First-principles data

[DFT-HSE06] Pt15Sc16RhO56 (platinum scandium rhodium oxide) in R-3m: theoretical band-gap energy = 1.73 eV